We ran DFT (r2SCAN) on BaCaBiBr (10-11) (R-3m, no. 166) (4.5 Å thick film) and found that its conduction band minimum below the vacuum level is 2.48 eV. When Ga23GeSe12S12 (P31m, no. 157) is calculated with HSE06+D3(BJ), the theoretical energy gap between occupied and unoccupied states is 0.211 eV and the maximum spin magnetic moment on a single atom is 0.174 μ_B.